DFT results

(10-10) surface of GaN, capped with one NH2 per top-layer Ga and one H per top-layer N, after uptake of 4.1 HF per nm², 0.99 nm² slab cell / r²SCAN+rVV10 (remark: from a provisional projection) / ⟨ICOHP⟩ of H–N bonds, added H bound to 1 N -8.80 eV / average covalent bond order ICOBI between H and N for newly added H bonded to 1 N 0.88
reconstructed alpha-cristobalite SiO2(101) slab with NH2, 4.9 HF per nm² adsorbed, 1.63 nm² slab cell / r²SCAN+rVV10 (remark: from a provisional projection; the surface is metastable, as it has a lower form) / ⟨ICOHP⟩ of H–N bonds, added H bound to 1 N -8.71 eV / average covalent bond order ICOBI between H and N for newly added H bonded to 1 N 0.83
AlN(0001), with OH on three in four of the top Al atoms and H2O on the rest, after adsorbing 4.0 HCl per nm², 1.00 nm² cell / r²SCAN+rVV10 (remark: a rebuilt layer, which a real surface needn't reach; from a provisional projection; the polar slab has an unscreened field; the starting surface has a lower form) / ⟨ICOHP⟩ of H–N bonds, added H bound to 1 N -9.10 eV / average covalent bond order ICOBI between H and N for newly added H bonded to 1 N 0.81